MS2 predicts that Ga4NP2As [P3m1] (at 7.5 GPa) has a density of states within about 0.2 eV of the Fermi energy of 0.049 states/eV per atom. HSE06 gives VSi2 [I4/mmm] a density of states within about 0.2 eV of the Fermi energy of 0.294 states/eV per atom and a Fermi velocity averaged over the Fermi surface of 6.984 10⁵ m/s. r2SCAN+SOC gives V4AlSn [I422] a density of states within about 0.2 eV of the Fermi energy of 0.872 states/eV per atom. LDA gives Ti2IrAl3 [Cmmm] a density of states within about 0.2 eV of the Fermi energy of 0.677 states/eV per atom. HSE06 predicts that IrAl8 [I4/mmm] has a density of states within about 0.2 eV of the Fermi energy of 0.380 states/eV per atom. r2SCAN gives ZrMoVN3 [Imm2] a density of states within about 0.2 eV of the Fermi energy of 0.582 states/eV per atom. BEEF-vdW predicts that Fe2Ga2O5 [P-3m1] has a density of states within about 0.2 eV of the Fermi energy of 0.355 states/eV per atom, a spin polarization around the Fermi energy of -89.18 % and a maximum spin magnetic moment on a single atom of 3.678 Bohr magnetons. PBEsol+SOC gives Sc4FePd [P4/mmm] a density of states within about 0.2 eV of the Fermi energy of 0.868 states/eV per atom. BLYP gives RuNi3Cu2 [P3m1] a density of states within about 0.2 eV of the Fermi energy of 1.244 states/eV per atom, a spin polarization around the Fermi energy of -36.46 % and a maximum spin magnetic moment on a single atom of 0.620 Bohr magnetons. MVS predicts that MgHg2SeTe2 [Immm] has a density of states within about 0.2 eV of the Fermi energy of 0.223 states/eV per atom. MS2 predicts that Nb4Ag [Fmmm] has a density of states within about 0.2 eV of the Fermi energy of 0.884 states/eV per atom. HSEsol predicts that GdCu2 [Imma] has a density of states within about 0.2 eV of the Fermi energy of 0.523 states/eV per atom, a spin polarization around the Fermi energy of 4.20 % and a maximum spin magnetic moment on a single atom of 7.191 Bohr magnetons. r2SCAN predicts that Ni2Co7 [Immm] (ε_biax = +2% in the (100) plane) has a density of states within about 0.2 eV of the Fermi energy of 0.829 states/eV per atom, a spin polarization around the Fermi energy of -67.01 %, a maximum spin magnetic moment on a single atom of 2.005 Bohr magnetons, an elastic strain energy of 11.52 meV atom⁻¹ and a direction-averaged in-plane stress σip (positive for tension) of 8.239 GPa. r2SCAN gives Co5Al3 [P3m1] (on the lattice of Cu5Al3) a density of states within about 0.2 eV of the Fermi energy of 0.595 states/eV per atom, a spin polarization around the Fermi energy of -51.52 % and a maximum spin magnetic moment on a single atom of 2.065 Bohr magnetons. PBEsol predicts that Rb2NbBr6 [C2/m] has a density of states within about 0.2 eV of the Fermi energy of 0.982 states/eV per atom. OFR2 gives Mg3LiCu2 [P4/mmm] a density of states within about 0.2 eV of the Fermi energy of 0.338 states/eV per atom.